Computed values

r2SCAN+rVV10 predicts that the band of the Si-O stretch of OH bonded to Si (mixed with the bend of OH bonded to Si; motion of the slab's own bonds; 8 modes per cell) at the reacting site before the step O-H* + SiPh(OMe)3 → O-SiPh(OMe)2* + MeOH on hydroxylated (101) face of α-cristobalite SiO<sub>2</sub> with 4.9 OH nm⁻² present as single silanols (lateral cell size 1.6 nm²) has a mean length of the stretching bonds of 1.630 Å, a Cartesian force constant between the bond's two atoms (along the bond) of 26.4 eV/Å² and a share of the named motion in the band of 52 %.
rev-vdW-DF2 gives the band of the Zn-C stretch of CH2 bonded to C and Zn (one mode per cell) at the reacting site after the step ZnEt2 → ZnEt* + Et* on bare ruthenium (0001) substrate (lateral cell size 1.0 nm²) (remark: the product may have lower forms) a mean length of the stretching bonds of 1.975 Å.
rev-vdW-DF2 gives the band of the Si-H stretch of SiH bonded to three Si (2 modes per cell) beside the reacting site before the step SiH3CH3(g) → SiH3* + CH3* (at two bonded surface atoms (bare Si and bare Si)) on otherwise hydrogen-covered silicon (110) face (lateral cell size 1.3 nm²) a mean length of the stretching bonds of 1.506 Å.
HSE06-D3(BJ) gives the band of the antisymmetric C-H stretch of CH3 bonded to Si (6 modes per cell) at the reacting site after the step N-H* + SiMe3(NMe2) → N-SiMe3* + HNMe2 on (10-10)-oriented β-Si<sub>3</sub>N<sub>4</sub> with 4.5 NH<sub>2</sub> and 4.5 NH surface species per nm² (lateral cell size 1.3 nm²) (remark: the product may have lower forms) a mean length of the stretching bonds of 1.093 Å.